Calculated properties

1. COS in R3m: r²SCAN+rVV10 E_f -0.5 eV/atom